With DFT-r2SCAN, we obtain for a C antisite on the Si site neighboring a vanadium-for-Si substitution in 4H-SiC (4H polytype, charge +1, Cs symmetry, local vibrational mode: the 4th highest of 6 found about its light atoms, mostly of atoms other than the defect's C, in a phonon gap) (remark: the defect has a further local mode, which wasn't calculated) a fraction of the mode's kinetic energy on a nearby C atom (smaller contribution of 2 such atoms) of 0.03.
With DFT-r2SCAN, we obtain for N on As's site next to a vacancy of As in zinc-blende GaAs (F-43m) (charge +3, Cs symmetry, local vibrational mode: the highest of 3, mainly a stretch of Ga-N) a kinetic energy distribution (KED) fraction for the N atom in the defect of 0.92, a kinetic energy fraction of the mode localized on a Ga neighbor at 1.97 Å from the defect N of 0.07 and an angle between ⟨111⟩ and the displacement of the defect N atom of 20 deg.
Calculations on the Si-W pair (Si_Hf–W_Hf) in ordered Hf0.5Zr0.5O2 (Pc, No. 7) (polar orthorhombic phase, Hf and Zr in alternate (001) planes, charge +2, C1 symmetry, local vibrational mode: the 3rd highest of 3 found about its light atoms) with DFT-r2SCAN (remark: may lie within the host's longitudinal optical band) yield a kinetic energy distribution (KED) fraction for the Si atom in the defect of 0.35, a squared amplitude of the normalised mass-weighted eigenvector on one O atom at a distance of 1.68 Å from the defect Si of 0.25, a squared amplitude of the normalised mass-weighted eigenvector on one O atom at a distance of 1.69 Å from the defect Si of 0.14 and a squared amplitude of the normalised mass-weighted eigenvector on one O atom at a distance of 1.67 Å from the defect Si of 0.04.
Calculations on the Fe-Mg pair (Fe_Ga–Mg_Ga) in GaN (charge 0, Cs symmetry, local vibrational mode: the 2nd highest of 3, in a phonon gap) with DFT-r2SCAN yield a kinetic energy distribution (KED) fraction for the Mg atom in the defect of 0.41, a fraction of the mode's kinetic energy on a nearby Ga atom (larger contribution of 2 such atoms) of 0.09, a fraction of the mode's kinetic energy on a nearby Ga atom (smaller contribution of 2 such atoms) of 0.09, a fraction of the mode's kinetic energy on an N atom 2.02 Å from the defect's Mg (larger fraction of 2 such atoms) of 0.04, a kinetic energy distribution (KED) fraction for the more weakly contributing of 2 N atoms located 2.02 Å from the defect Mg of 0.04 and an angle between the c axis and the displacement of the defect Mg atom of 89 deg.
With DFT-r2SCAN, we obtain for Ge on Zr's site next to N on O's site in monoclinic ZrO2 (P21/c) (charge +4, at a 3-fold site of O, C1 symmetry, local vibrational mode: the 2nd highest of 2, mainly a stretch of O-N) a kinetic energy distribution (KED) fraction for the N atom in the defect of 0.63, a squared amplitude of the normalised mass-weighted eigenvector on one O atom at a distance of 1.35 Å from the defect N of 0.30 and a squared amplitude of the normalised mass-weighted eigenvector on one O atom at a distance of 1.29 Å from the defect N of 0.05.
With DFT-r2SCAN, we obtain for the Al-N pair (Al_Sn–N_O) in rutile SnO2 (charge +4, C1 symmetry, local vibrational mode: the 6th highest of 6 found about its light atoms, in a phonon gap) (remark: the defect has a further local mode, which wasn't calculated) a squared amplitude of the normalised mass-weighted eigenvector on one O atom at a distance of 1.72 Å from the defect Al of 0.17, a kinetic energy distribution (KED) fraction for the N atom in the defect of 0.16, a squared amplitude of the normalised mass-weighted eigenvector on one O atom at a distance of 1.85 Å from the defect Al of 0.14, a squared amplitude of the normalised mass-weighted eigenvector on one O atom at a distance of 1.77 Å from the defect Al of 0.13, a squared amplitude of the normalised mass-weighted eigenvector on one O atom at a distance of 1.27 Å from the defect N of 0.12 and a squared amplitude of the normalised mass-weighted eigenvector on one O atom at a distance of 1.26 Å from the defect N of 0.06.
Calculations on the P-F pair (P_Si–F_i) in zinc-blende Si0.5Ge0.5 (an ordered alloy, charge 0, Cs symmetry, local vibrational mode: the 4th highest of 7, in a phonon gap) with DFT-r2SCAN yield a kinetic energy distribution (KED) fraction for the P atom in the defect of 0.74, a kinetic energy fraction of the mode localized on a Ge neighbor at 2.46 Å from the defect P of 0.06, a kinetic energy fraction of the mode localized on a Ge neighbor at 2.44 Å from the defect P of 0.02 and an angle between ⟨111⟩ and the displacement of the defect P atom of 21 deg.
With DFT-r2SCAN, we obtain for the Be-Fe pair (Be_Ga–Fe_Ga) in β-Ga2O3 (C2/m, No. 12) (charge 0, at a 6-fold site of Ga and a 4-fold site of Ga, C1 symmetry, local vibrational mode: the highest of 2) a kinetic energy distribution (KED) fraction for the Be atom in the defect of 0.69, a fraction of the mode's kinetic energy on an O atom 1.58 Å from the defect's Be (larger fraction of 2 such atoms) of 0.13 and a kinetic energy distribution (KED) fraction for the more weakly contributing of 2 O atoms located 1.58 Å from the defect Be of 0.12.
With DFT-r2SCAN, we obtain for a vacancy of O next to interstitial H in cubic Y2O3 (Ia-3) (charge -1, C1 symmetry, local vibrational mode: the 2nd highest of 3) a kinetic energy distribution (KED) fraction for the H atom in the defect of 0.97 and an angle between ⟨110⟩ and the displacement of the defect H atom of 4 deg.
Calculations on an O-for-As substitution (O_As) in AlAs (charge +1, C3v symmetry, local vibrational mode: the highest of 5, 2-fold degenerate) with DFT-r2SCAN (remark: the structure may be metastable in r2SCAN) yield a kinetic energy distribution (KED) fraction for the O atom in the defect of 0.71, a fractional contribution to the mode's kinetic energy from the largest contributor of 3 aluminum atoms 1.94 Å from the defect's oxygen of 0.07, a proportion of the vibrational mode's kinetic energy carried by an Al neighbour 1.94 Å away from the O of the defect (2nd greatest share of 3 such neighbours) of 0.07 and a proportion of the vibrational mode's kinetic energy carried by an Al neighbour 1.94 Å away from the O of the defect (3rd greatest share of 3 such neighbours) of 0.06.
Calculations on the Si-Li pair (Si_Ge–Li_i) in Ge (at the measured lattice, charge +1, C2v symmetry, local vibrational mode: the 4th highest of 6, shared by the defect's Si and Li) with DFT-r2SCAN yield a kinetic energy distribution (KED) fraction for the Li atom in the defect of 0.62, a kinetic energy distribution (KED) fraction for the Si atom in the defect of 0.18, a fraction of the mode's kinetic energy on a Ge atom 2.45 Å from the defect's Si atom (larger fraction of 2 such atoms) of 0.07, a squared amplitude of the normalised mass-weighted eigenvector on a Ge atom 2.45 Å from the defect Si, smaller of 2 such values of 0.07 and an angle between ⟨100⟩ and the displacement of the defect Li atom of 21 deg.
With DFT-r2SCAN, we obtain for the P-H pair (P_In–H_i) in InP (charge +1, C3v symmetry, local vibrational mode: the 7th highest of 9 found about its light atoms, mostly of atoms other than the defect's H and P, in a phonon gap) (remark: further local modes may be missing) a highest proportion of the mode's vibrational kinetic energy localised on any one of the 3 P neighbours 2.27 Å from the P of the defect of 0.30, an E_kin(atom)/E_kin(mode) for P at 2.27 Å from the defect P (rank 2 of 3 such atoms, largest share first) of 0.30 and a fraction of the mode's kinetic energy on one P atom 2.27 Å from the defect P (3rd largest among 3 such atoms) of 0.28.
Calculations on Li on Al's site next to Si on Al's site in wurtzite AlN (P63mc) (charge 0, C1 symmetry, local vibrational mode: the highest of 2, mainly a stretch of N-Si) with DFT-r2SCAN (remark: may lie within the host's longitudinal optical band) yield a squared amplitude of the normalised mass-weighted eigenvector on one N atom at a distance of 1.71 Å from the defect Si of 0.59 and a kinetic energy distribution (KED) fraction for the Si atom in the defect of 0.20.
With DFT-r2SCAN, we obtain for La on Hf's site next to interstitial H in HfSiO4 (I41/amd) (charge 0, C1 symmetry, local vibrational mode: the 4th highest of 4, a bend or wag of H across its bond to O, in a phonon gap) a kinetic energy distribution (KED) fraction for the H atom in the defect of 0.53, a squared amplitude of the normalised mass-weighted eigenvector on one O atom at a distance of 0.99 Å from the defect H of 0.22, a fraction of the mode's kinetic energy on a nearby Si atom of 0.12 and an angle between the c axis and the displacement of the defect H atom of 24 deg.
With DFT-r2SCAN, we obtain for C on Al's site next to La on Al's site in alpha-Al2O3 (R-3c) (charge 0, C1 symmetry, local vibrational mode: the highest of 3) a kinetic energy distribution (KED) fraction for the C atom in the defect of 0.69, a squared amplitude of the normalised mass-weighted eigenvector on one O atom at a distance of 1.33 Å from the defect C of 0.21, a squared amplitude of the normalised mass-weighted eigenvector on one O atom at a distance of 1.34 Å from the defect C of 0.07 and an angle between the c axis and the displacement of the defect C atom of 80 deg.
With DFT-r2SCAN, we obtain for the C-C pair (C_S–C_S) in 2H-MoS2 (2H polytype, at the measured lattice, charge -1, D3h symmetry, local vibrational mode: the 2nd highest of 5, shared by the defect's C and C, 2-fold degenerate) a mode kinetic energy fraction on the second of the defect's two C atoms of 0.45, a fractional contribution of one of the defect's two carbon atoms to the kinetic energy of the mode of 0.45, a fraction of the mode's kinetic energy on a Mo atom 2.03 Å from the defect's C atom (largest fraction among 3 such atoms) of 0.03, a fraction of the mode's kinetic energy on a Mo atom 2.03 Å from the defect's C atom (2nd largest fraction among 3 such atoms) of 0.03 and a kinetic energy fraction of the mode localised on the 3rd largest contributor of the 3 Mo neighbours at 2.03 Å from the defect C of 0.03.
With DFT-r2SCAN, we obtain for the Mg-H pair (Mg_Al–H_i) in rhombohedral LaAlO3 (R-3c, No. 167) (charge -2, C1 symmetry, local vibrational mode: the 3rd highest of 3) (remark: may depend on the cell's size and k-points) a kinetic energy distribution (KED) fraction for the H atom in the defect of 0.92, a fraction of the mode's kinetic energy on an O atom 2.04 Å from the defect's H (larger fraction of 2 such atoms) of 0.04, a kinetic energy distribution (KED) fraction for the more weakly contributing of 2 O atoms located 2.04 Å from the defect H of 0.02 and an angle between the c axis and the displacement of the defect H atom of 35 deg.